Compound; Space group; System; Functional; Remark; Result
Ni₂Lu₃Ge₃; Cmcm; r2SCAN-optimized geometry with lattice parameters a < b < c; r²SCAN with spin–orbit coupling + Boltzmann transport with a constant relaxation time; "the same calculation in r2SCAN missed its lab check on Hall coefficients for a constant mean free path; so anisotropic that a polycrystal's value can lie far from the mean"; "ordinary weak-field Hall coefficient at 295 K (negative if electron-like) (field along a) -6.11 ×10⁻¹⁰ m³/C; ordinary weak-field Hall coefficient at 295 K (negative if electron-like) (field along b) 6.00 ×10⁻¹⁰ m³/C; ordinary weak-field Hall coefficient at 295 K (negative if electron-like) (field along c) 11.8 ×10⁻¹⁰ m³/C; ordinary weak-field Hall coefficient at 295 K (negative if electron-like) (averaged over directions) 3.91 ×10⁻¹⁰ m³/C"
clean W(110); -; "reaction [C4H12NSi]* + MoCp2H2 → H* + [C4H12NSi]MoH(C5H5)2* (MoCp2H2 = bis(cyclopentadienyl)dihydridomolybdenum) at a full inhibitor layer of bis(dimethylamino)dimethylsilane (bound by SiMe2(NMe2)2 → SiC4H12N* + C2H6N*; 1.3 per nm²), 1.48 nm² supercell, gas pressure 10 Pa"; transition-state theory on optB88-vdW//r²SCAN+rVV10; "not checked against measurements; from a constrained structure, not a true saddle; other bonds change too; with estimated vibrations"; "log10 of the net rate per site in s⁻¹, ignoring competing reactions (150 °C) -26.7; log10 of the net rate per site in s⁻¹, ignoring competing reactions (250 °C) -21.8; log10 of the net rate per site in s⁻¹, ignoring competing reactions (350 °C) -18.4"
O interstitial in amorphous InGaZnO₄; -; at a site where it rests at charge 0 as a peroxide ion, with O bonded to Zn at 2.05 Å, Ga at 2.07 Å, and O bonded to Ga at 1.95 Å, Zn at 2.10 Å, In at 2.28 Å, Fermi level at the conduction band minimum, against ½O2; HSE06; "a learned potential made the glass; not checked against measurements, and a related check on crystals missed; a single hole may be bound too weakly; one site in one model"; formation energy (charge -1) 0.03 eV
CH2CH adsorbed on Si-terminated tetragonal MoSi2(112); -; -; optB88-vdW//rev-vdW-DF2; the same calculation in rev-vdW-DF2 missed its lab check; formation energy (against CH4(g) and H2(g)) 1.66 eV
potassium–strontium neutral-atom pair in isolation; -; lowest-energy state found, with respect to the isolated atoms; scalar-relativistic LDA; not checked against measurements; "interaction energy (0.25 Å apart) 7864.4 eV; interaction energy (0.3 Å apart) 5152.0 eV; interaction energy (0.35 Å apart) 3583.3 eV; interaction energy (0.4 Å apart) 2551.0 eV; interaction energy (0.45 Å apart) 1807.7 eV; interaction energy (0.5 Å apart) 1317.7 eV"
amorphous Si3N4 with 4.3 NH2 and 4.3 NH per nm²; -; "Mo(CO)6 adsorbed on a full inhibitor layer of butanoic acid (bound by nPrCOOH + NH2* → C4H7O2* + NH3; 4.3 per nm²), 1.16 nm² cell"; transition-state theory on r²SCAN+rVV10; "not checked against measurements; one patch of a glass that a learned potential made; the slab has a lower form; with estimated vibrations"; "Arrhenius activation energy of molecular desorption (250 °C) 0.40 eV; log10 of the prefactor of molecular desorption in s⁻¹ (250 °C) 16.4; log10 of the rate constant of molecular desorption in s⁻¹ (150 °C) 11.6; log10 of the rate constant of molecular desorption in s⁻¹ (250 °C) 12.6"
gaseous Mo(O)Et⁻; -; anion of: ethyloxomolybdenum; ωB97M-V//ωB97X-D3(BJ); a ground state's spin is unsure; ground-state spin multiplicity 3
SiI₃OC(CH₃)(CHC(CH₃)(O))(a) fragmentation to acac(a) + SiI₃(a) on (110)-oriented CsCl-type RuSi with Ru and Si in the terminating layer; -; acac: acetylacetonate; harmonic transition-state theory on RPBE//rev-vdW-DF2; "a lower, chelated state may have been missed; it probably has a faster way to split; only an estimate, as no saddle converged; the reactant is unbound in this method, so this means little"; "log10 of the forward rate constant in s⁻¹ (200 °C) 5.6; log10 of the forward rate constant in s⁻¹ (300 °C) 6.8; log10 of the forward rate constant in s⁻¹ (400 °C) 7.6"
gas-phase dissociative electron attachment e⁻ + SiMe3F → SiMe2F⁻ + CH3; -; -; CCSD(T)//ωB97X-D3(BJ); not checked against measurements; thermochemical threshold energy at 0 K 2.87 eV
addition reaction MoO₂F₂ + SiH₂Cl₂ → MoO(SiH₂ClO)ClF₂ in the gas phase; -; -; transition-state theory with Eckart tunneling on PBE0-D3(BJ)//ωB97X-D3(BJ); "not checked against measurements; may be far slower at low pressure"; "log10 of the rate constant in cm³ molecule⁻¹ s⁻¹ (100 °C, high-pressure limit) -22.6; log10 of the rate constant in cm³ molecule⁻¹ s⁻¹ (200 °C, high-pressure limit) -21.0; log10 of the rate constant in cm³ molecule⁻¹ s⁻¹ (300 °C, high-pressure limit) -20.0; log10 of the rate constant in cm³ molecule⁻¹ s⁻¹ (400 °C, high-pressure limit) -19.2"
B20 AlPd; -; at the r2SCAN equilibrium geometry; r²SCAN with spin–orbit coupling + Boltzmann transport with a constant mean free path; not checked against measurements; "transverse orbital magnetoresistance Δρ/ρ (averaged over three axes, with field times mean free path at 100 T nm) 2.3 %; transverse orbital magnetoresistance Δρ/ρ (averaged over three axes, with field times mean free path at 1000 T nm) 72 %; longitudinal orbital magnetoresistance Δρ/ρ (averaged over three axes, with field times mean free path at 100 T nm) 0.59 %; longitudinal orbital magnetoresistance Δρ/ρ (averaged over three axes, with field times mean free path at 1000 T nm) 10 %"
model native oxide of Cu: Cu₂O(100), bridging OH coverage 5.6 per nm²; -; "reaction O-H* + Hf(NMe2)4 → O-Hf(NMe2)3* + HNMe2 (Hf(NMe2)4 = tetrakis(dimethylamido)hafnium) at a full inhibitor layer of aniline (bound by aniline + OH* → C6H6N* + H2O; 4.2 per nm²), less one molecule per cell,, supercell area of 1.43 nm²"; r²SCAN+rVV10; -; "Bader charge of the reacting O atom at the transition state -1.17 e; Bader charge of the reacting H atom at the transition state 0.49 e; Bader charge of the reacting Hf atom at the transition state 2.42 e; Bader charge of the reacting N atom at the transition state -1.25 e"
ligand-loss step on Al/Sc-terminated Al₃Sc(111) (Sc(CH₃CH(CH₂)CH₃)Br₂* → ScBr₂* + CH₃CH(CH₂)CH₃*); -; -; optB88-vdW//rev-vdW-DF2; this method puts whole depositions too far uphill; reaction energy (each species adsorbed separately) 0.23 eV
HCl/porous h-BN (one molecule, free-standing monolayer, one six-atom ring removed, one H on each of the 6 pore-edge atoms); -; physically adsorbed; r²SCAN+rVV10; -; "largest displacement of an atom of the sheet 0.46 Å; net spin moment 0.00 μB"
baddeleyite-type hafnium oxide; -; Cᵢ center, N↑ − N↓ equivalent to 1 μB at q = -3 and 0 μB at q = -4, higher-lying local minimum at q = -3; HSE06; "one charge is never the lowest (negative U); the same atoms are lower as another defect; the host also self-traps holes; such energies were too low in their lab check"; "vertical emission energy if radiative (hole capture at charge -4) 2.66 eV; vertical photoionization energy (hole release from charge -3) 5.24 eV"
clean (100) surface of TiN; -; "reaction Ru(tmm)(CO)3 → Ru(tmm)(CO)2* + CO* (Ru(tmm)(CO)3 = tricarbonyl(trimethylenemethane)ruthenium) at a full inhibitor layer of hexanethiol (bound by HexSH → C6H13S* + ½ H2; 5.6 per nm²), less one molecule per cell,, supercell area of 1.78 nm²"; optB88-vdW//r²SCAN+rVV10; "not checked against measurements; a higher saddle may lie on the way; from a constrained structure, not a true saddle"; "transition-state energy (relative to the separated reactants) 1.69 eV; shift of the transition-state energy by the inhibitor (inhibited less uninhibited surface, each at its best site) 2.26 eV"